Simulation summary

Crystal & Symmetry & Case & Method & Remark & Result \\
\hline
PbZrS$_{3}$ & Pnma & - & HSE06 + SOC & - & intrinsic Seebeck coefficient at 900 K with DOS scattering 169 uV/K \\
molybdenite (MoS$_{2}$) & P6$_{3}$/mmc & germanium on the molybdenum site, in the growth that favours it most & r2SCAN+rVV10 with HSE06 band edges & - & E$_{f}$(q = -1, E$_{F}$ = E$_{VBM}$) 3.98 eV; E$_{f}$(q = -2, E$_{F}$ = E$_{VBM}$) 4.83 eV \\
Ti3NbIn & Cmcm & - & r2SCAN + SOC & - & anisotropy constant K 0.095 MJ/m³; magnetic anisotropy energy (MAE) 0.027 meV per magnetic atom \\
PtSnSe & Pca2$_{1}$ & vacant selenium site & HSE06 hybrid DFT & further charges may be stable & (0/2+) defect level above the top of the valence band 0.41 eV; (0/2+) defect level below the bottom of the conduction band 0.23 eV \\
FeSe$_{2}$(101) on a GaAs(110) substrate & - & - & r2SCAN+rVV10 with HSE06 band edges & - & valence-band edge of FeSe$_{2}$ above that of GaAs -0.23 eV; conduction-band edge of FeSe$_{2}$ above that of GaAs 0.01 eV \\
La$_{4}$Zr$_{3}$O$_{12}$ & P1 & nickel on the zirconium site, site 1a at 0.84 0.7 0.46, in the growth that favours it most & r2SCAN with HSE06 band edges & - & E$_{f}$(q = +4, E$_{F}$ = E$_{VBM}$) -1.98 eV; E$_{f}$(q = +3, E$_{F}$ = E$_{VBM}$) -1.40 eV; E$_{f}$(q = +2, E$_{F}$ = E$_{VBM}$) -0.21 eV; E$_{f}$(q = +1, E$_{F}$ = E$_{VBM}$) 0.91 eV \\
Ba$_{2}$ZnSi$_{2}$O$_{7}$ & C2/c & vacant oxygen site, site 8f at 0.2 0.16 0.76 & r2SCAN with HSE06 band edges & further charges may be stable & (0/2+) defect level above the top of the valence band 2.70 eV; (0/2+) defect level below the bottom of the conduction band 3.22 eV \\
Tl$_{2}$BaIrO$_{6}$ & Pmn2$_{1}$ & 193Ir Mössbauer spectrum & r2SCAN meta-GGA & - & quadrupole splitting ΔE$_{Q}$ of Ir -3.04 mm/s; principal component of the electric field gradient at the iridium site -19.6 ×10²¹ V/m²; asymmetry parameter of the electric field gradient at Ir 0.18 \\